Calculated properties

## alpha-Al2O3, calcium–vacancy complex (Ca_Al–V_Al), lowest formation energy configuration for each q
DD-r²SCAN results
remark: not checked against measurements
relaxation volume (charge -2, Fermi level at the valence band top): 16.1 Å³
relaxation volume (charge -2, Fermi level at the conduction band bottom): 0.0 Å³
slope of the formation energy with tensile biaxial strain in the (001) plane (charge -2, Fermi level at the valence band top): -479 meV/%
slope of the formation energy with tensile strain under uniaxial stress along [100] (charge -2, Fermi level at the valence band top, minimum over orientations): -255 meV/%
slope of the formation energy with tensile strain under uniaxial stress along [100] (charge -2, Fermi level at the valence band top, maximum over orientations): -84 meV/%

## HfO2 [Pca2_1, no. 29], fluorine–strontium complex (F_O–Sr_Hf), lowest formation energy configuration for each q
r²SCAN results
remark: not checked against measurements
relaxation volume (charge -3, Fermi level at the valence band top): 16.4 Å³
relaxation volume (charge -3, Fermi level at the conduction band bottom): 11.0 Å³
slope of the formation energy with tensile biaxial strain in the (001) plane (charge -3, Fermi level at the valence band top): -219 meV/%
slope of the formation energy with tensile strain under uniaxial stress along [100] (charge -3, Fermi level at the valence band top): -27 meV/%